r²SCAN predicts that P at the Σ17 (410)[001] symmetric tilt grain boundary in fcc Cu (one solute atom per 0.79 nm²) (remark: not checked against measurements) has a segregation energy to the free surface, referenced to a substitutional solute in bulk Cu, without solute migration to another surface site after cleavage (negative favours segregation) of -1.59 eV.